DFT results

- Al2Se5 (I4/m): HSE calculated Eg 2.34 eV
- Al3NPAs (Imm2): PET-MAD-S 1.6 (machine-learned potential) formation energy -0.69 eV atom⁻¹
- Te (P3121), +4.5% shear, axes [0001] and [1-100]: r²SCAN frequency of the lowest Γ-point optical mode (negative values denote imaginary frequencies) 79.36 cm-1
- Re4S4TeSe3 (R3m): GGA-PBEsol formation energy -0.51 eV atom⁻¹
- Sr5CaAg4Zn2 (C2/m): GGA-PBEsol (remark: without LO-TO splitting) highest-frequency Γ mode without LO–TO splitting 160 cm-1
- LuAlNb2O8 (Cm): TPSSh calculated smallest direct gap 4.594 eV
- RbCsTe (P4/nmm): GGA-PBEsol electron band mass 0.28 m₀
- Lu4NbV3Si4 (I-42m): SevenNet-l3i5 (machine-learned potential) Hill shear modulus 27.87 GPa, aggregate Young's modulus Y (VRH) 75.78 GPa, elastic tensor component C11 162.1 GPa, elastic tensor component C12 29.83 GPa, elastic tensor component C13 66.37 GPa, elastic tensor component C33 167.1 GPa